Relaxed structures from a DFT study of SiF4 adsorbed on Si0.5Ge0.5(100), with OH on each dimer's Si and H on its Ge, on alternate sides of the row

They can include metastable forms and reference structures, such as a clean host or a free molecule. Learned potentials proposed many of the starting structures, and made any amorphous part.

A slab (F4Ge28H24O4Si29), relaxed in r2SCAN+rVV10 with the first 32 atoms held:
89
Lattice="11.0667 0 0 0 11.0667 0 0 0 28" pbc="T T F"
H 3.598 0.842 5.015
H 9.121 0.841 5.006
H 4.704 1.916 5.021
H 10.257 1.954 5.036
H 0.807 3.582 5.037
H 6.372 3.599 5.017
H 1.93 4.685 5.029
H 7.483 4.721 5.046
H 9.133 6.326 5.044
H 3.584 6.371 5
H 4.724 7.489 5.036
H 10.237 7.505 5.044
H 0.831 9.102 5.049
H 6.342 9.119 5.042
H 1.928 10.234 5.017
H 7.467 10.225 5.018
Ge 2.767 0 5.959
Ge 8.3 0 5.959
Si 0 2.767 5.959
Ge 5.533 2.767 5.959
Ge 2.767 5.533 5.959
Si 8.3 5.533 5.959
Si 0 8.3 5.959
Si 5.533 8.3 5.959
Si 1.383 1.383 7.343
Ge 6.917 1.383 7.343
Si 4.15 4.15 7.343
Ge 9.683 4.15 7.343
Si 1.383 6.917 7.343
Si 6.917 6.917 7.343
Ge 4.15 9.683 7.343
Ge 9.683 9.683 7.343
Si 2.722 2.808 8.673
Si 0.047 5.517 8.703
Ge 5.539 5.528 8.721
Ge 2.755 8.275 8.741
Si 8.257 8.306 8.688
Si 5.548 11.051 8.714
Ge 0 0.041 8.761
Ge 8.333 2.737 8.788
Ge 4.116 1.389 9.986
Ge 9.661 6.904 9.99
Si 1.363 4.13 10.129
Si 6.934 4.155 10.066
Si 1.397 9.695 10.059
Si 9.716 1.393 10.228
Ge 4.167 6.915 10.216
Ge 6.911 9.677 10.166
Ge 5.53 2.774 11.379
Si 8.284 5.537 11.361
Ge 11.05 8.326 11.376
Si 2.773 11.053 11.355
Ge 8.339 0 11.645
Si 0.034 2.763 11.572
Ge 2.727 5.49 11.605
Si 5.544 8.308 11.623
Si 1.457 1.29 12.81
Si 6.985 6.846 12.829
Si 4.092 9.764 12.827
Ge 6.824 1.435 12.948
Ge 9.635 4.225 12.857
Ge 1.29 6.973 12.924
Si 9.769 9.611 12.927
Ge 4.208 4.083 12.955
Si 4.998 0.425 14.131
Ge 3.261 2.165 14.14
Si 6.034 5.104 14.115
Si 10.534 6.023 14.14
Ge 8.802 7.767 14.114
Ge 2.277 8.866 14.106
Si 0.52 10.584 14.064
Ge 7.752 3.347 14.151
F 8.525 0.173 15.375
H 2.814 2.495 15.579
H 8.144 3.033 15.608
O 5.556 5.551 15.638
H 8.365 8.118 15.55
H 2.662 8.537 15.559
O 5.322 10.9 15.641
O 0.114 11.029 15.631
O 10.876 5.477 15.666
H 0.754 0.53 16.073
H 6.128 6.161 16.111
H 5.798 0.387 16.268
H 0.282 6.074 16.252
Si 8.847 0.309 16.9
F 9.762 1.515 17.281
F 9.349 10.04 17.527
F 7.446 0.617 17.562

A slab (F4Ge28H24O4Si29), relaxed in r2SCAN+rVV10 with the first 32 atoms held:
89
Lattice="11.0667 0 0 0 11.0667 0 0 0 28" pbc="T T F"
H 3.598 0.842 5.015
H 9.121 0.841 5.006
H 4.704 1.916 5.021
H 10.257 1.954 5.036
H 0.807 3.582 5.037
H 6.372 3.599 5.017
H 1.93 4.685 5.029
H 7.483 4.721 5.046
H 9.133 6.326 5.044
H 3.584 6.371 5
H 4.724 7.489 5.036
H 10.237 7.505 5.044
H 0.831 9.102 5.049
H 6.342 9.119 5.042
H 1.928 10.234 5.017
H 7.467 10.225 5.018
Ge 2.767 0 5.959
Ge 8.3 0 5.959
Si 0 2.767 5.959
Ge 5.533 2.767 5.959
Ge 2.767 5.533 5.959
Si 8.3 5.533 5.959
Si 0 8.3 5.959
Si 5.533 8.3 5.959
Si 1.383 1.383 7.343
Ge 6.917 1.383 7.343
Si 4.15 4.15 7.343
Ge 9.683 4.15 7.343
Si 1.383 6.917 7.343
Si 6.917 6.917 7.343
Ge 4.15 9.683 7.343
Ge 9.683 9.683 7.343
Si 2.723 2.808 8.675
Si 0.049 5.517 8.701
Ge 5.539 5.528 8.723
Ge 2.756 8.273 8.74
Si 8.256 8.306 8.689
Si 5.546 11.053 8.715
Ge 0 0.042 8.761
Ge 8.331 2.737 8.787
Ge 4.117 1.391 9.992
Ge 9.666 6.904 9.987
Si 1.363 4.131 10.131
Si 6.936 4.157 10.069
Si 1.398 9.694 10.054
Si 9.713 1.394 10.226
Ge 4.168 6.915 10.217
Ge 6.906 9.676 10.166
Ge 5.53 2.78 11.387
Si 8.298 5.533 11.36
Ge 11.05 8.329 11.372
Si 2.774 11.045 11.353
Si 0.028 2.766 11.567
Ge 2.725 5.496 11.608
Si 5.54 8.31 11.628
Ge 8.335 11.065 11.642
Si 1.44 1.278 12.789
Si 6.999 6.848 12.816
Si 4.086 9.761 12.841
Ge 9.649 4.236 12.871
Ge 1.297 6.989 12.925
Si 9.765 9.608 12.924
Ge 6.828 1.439 12.953
Ge 4.202 4.088 12.967
Si 4.993 0.437 14.124
Ge 3.237 2.153 14.113
Si 6.055 5.108 14.096
Ge 8.802 7.766 14.127
Ge 2.261 8.884 14.126
Si 0.489 10.602 14.079
Ge 7.77 3.341 14.167
Si 10.554 6.049 14.16
H 2.737 2.436 15.546
H 8.16 3.007 15.617
O 5.601 5.643 15.618
H 8.355 8.124 15.556
H 2.662 8.531 15.569
O 11.064 11.055 15.596
O 10.916 5.67 15.728
O 5.334 10.962 15.653
H 0.768 5.457 15.92
H 6.124 6.355 16
H 0.6 0.53 16.113
F 2.992 5.145 16.174
H 5.715 0.534 16.262
F 4.851 3.412 16.872
Si 3.901 4.574 17.323
F 4.641 5.699 18.112
F 2.896 3.918 18.335

A slab (F4Ge28H24O4Si29), relaxed in r2SCAN+rVV10 with the first 32 atoms held:
89
Lattice="11.0667 0 0 0 11.0667 0 0 0 28" pbc="T T F"
H 3.598 0.842 5.015
H 9.121 0.841 5.006
H 4.704 1.916 5.021
H 10.257 1.954 5.036
H 0.807 3.582 5.037
H 6.372 3.599 5.017
H 1.93 4.685 5.029
H 7.483 4.721 5.046
H 9.133 6.326 5.044
H 3.584 6.371 5
H 4.724 7.489 5.036
H 10.237 7.505 5.044
H 0.831 9.102 5.049
H 6.342 9.119 5.042
H 1.928 10.234 5.017
H 7.467 10.225 5.018
Ge 2.767 0 5.959
Ge 8.3 0 5.959
Si 0 2.767 5.959
Ge 5.533 2.767 5.959
Ge 2.767 5.533 5.959
Si 8.3 5.533 5.959
Si 0 8.3 5.959
Si 5.533 8.3 5.959
Si 1.383 1.383 7.343
Ge 6.917 1.383 7.343
Si 4.15 4.15 7.343
Ge 9.683 4.15 7.343
Si 1.383 6.917 7.343
Si 6.917 6.917 7.343
Ge 4.15 9.683 7.343
Ge 9.683 9.683 7.343
Si 2.722 2.808 8.673
Si 0.047 5.517 8.703
Ge 5.539 5.528 8.721
Ge 2.755 8.275 8.741
Si 8.257 8.306 8.688
Si 5.548 11.051 8.714
Ge 0 0.041 8.762
Ge 8.333 2.737 8.788
Ge 4.115 1.389 9.986
Ge 9.661 6.904 9.99
Si 1.363 4.129 10.129
Si 6.934 4.155 10.066
Si 1.397 9.695 10.059
Si 9.715 1.393 10.228
Ge 4.167 6.915 10.216
Ge 6.911 9.676 10.166
Ge 5.529 2.774 11.379
Si 8.283 5.537 11.361
Ge 11.05 8.325 11.375
Si 2.773 11.052 11.355
Ge 8.339 0 11.645
Si 0.034 2.762 11.572
Ge 2.727 5.49 11.605
Si 5.544 8.308 11.624
Si 1.457 1.29 12.811
Si 6.985 6.845 12.83
Si 4.092 9.763 12.827
Ge 6.823 1.435 12.948
Ge 9.633 4.224 12.856
Ge 1.29 6.972 12.925
Si 9.77 9.61 12.927
Ge 4.207 4.082 12.954
Si 4.999 0.423 14.133
Ge 3.262 2.164 14.141
Si 6.032 5.104 14.115
Si 10.534 6.022 14.141
Ge 8.802 7.766 14.116
Ge 2.277 8.865 14.106
Si 0.52 10.584 14.064
Ge 7.751 3.346 14.151
F 8.529 0.175 15.372
H 2.817 2.494 15.58
H 8.142 3.032 15.609
O 5.551 5.548 15.638
H 8.366 8.118 15.551
H 2.662 8.536 15.56
O 5.325 10.896 15.641
O 0.114 11.028 15.633
O 10.875 5.474 15.667
H 0.757 0.526 16.076
H 6.124 6.156 16.114
H 5.802 0.383 16.267
H 0.285 6.069 16.252
Si 8.85 0.32 16.896
F 9.766 1.526 17.273
F 9.348 10.053 17.532
F 7.449 0.633 17.555

A slab (F4Ge28H24O4Si29), relaxed in r2SCAN+rVV10 with the first 32 atoms held:
89
Lattice="11.0667 0 0 0 11.0667 0 0 0 28" pbc="T T F"
H 3.598 0.842 5.015
H 9.121 0.841 5.006
H 4.704 1.916 5.021
H 10.257 1.954 5.036
H 0.807 3.582 5.037
H 6.372 3.599 5.017
H 1.93 4.685 5.029
H 7.483 4.721 5.046
H 9.133 6.326 5.044
H 3.584 6.371 5
H 4.724 7.489 5.036
H 10.237 7.505 5.044
H 0.831 9.102 5.049
H 6.342 9.119 5.042
H 1.928 10.234 5.017
H 7.467 10.225 5.018
Ge 2.767 0 5.959
Ge 8.3 0 5.959
Si 0 2.767 5.959
Ge 5.533 2.767 5.959
Ge 2.767 5.533 5.959
Si 8.3 5.533 5.959
Si 0 8.3 5.959
Si 5.533 8.3 5.959
Si 1.383 1.383 7.343
Ge 6.917 1.383 7.343
Si 4.15 4.15 7.343
Ge 9.683 4.15 7.343
Si 1.383 6.917 7.343
Si 6.917 6.917 7.343
Ge 4.15 9.683 7.343
Ge 9.683 9.683 7.343
Si 2.723 2.81 8.675
Si 0.048 5.517 8.703
Ge 5.537 5.529 8.722
Ge 2.755 8.275 8.743
Si 8.256 8.305 8.688
Si 5.546 11.051 8.714
Ge 0.002 0.04 8.761
Ge 8.334 2.737 8.786
Ge 4.114 1.388 9.988
Ge 9.662 6.905 9.988
Si 1.37 4.137 10.132
Si 6.936 4.157 10.062
Si 1.397 9.694 10.063
Si 9.719 1.395 10.224
Ge 4.164 6.914 10.219
Ge 6.902 9.669 10.164
Ge 5.534 2.775 11.375
Si 8.284 5.538 11.357
Ge 11.048 8.322 11.378
Si 2.77 11.054 11.361
Si 0.04 2.769 11.564
Ge 2.728 5.498 11.622
Si 5.537 8.304 11.633
Ge 8.337 11.06 11.627
Si 1.452 1.297 12.81
Ge 9.645 4.23 12.845
Si 6.989 6.842 12.835
Si 4.082 9.761 12.839
Ge 6.83 1.425 12.933
Ge 1.285 6.984 12.943
Si 9.761 9.613 12.916
Ge 4.218 4.079 12.958
Si 5.003 0.429 14.119
Ge 3.263 2.165 14.137
Ge 7.788 3.315 14.143
Si 6.073 5.069 14.105
Ge 8.801 7.772 14.118
Ge 2.241 8.902 14.115
Si 0.477 10.62 14.073
Si 10.528 6.023 14.153
F 2.982 5.742 15.403
H 2.826 2.498 15.579
H 8.18 2.986 15.595
H 8.361 8.131 15.551
H 2.626 8.59 15.573
O 5.367 10.931 15.635
O 11.061 11.061 15.598
O 10.83 5.449 15.673
O 5.657 5.513 15.668
H 0.582 0.578 16.085
H 6.283 6.096 16.11
H 5.855 0.455 16.215
H 0.23 6.009 16.301
Si 3.289 5.901 16.927
F 4.222 7.098 17.291
F 3.772 4.569 17.575
F 1.89 6.241 17.576
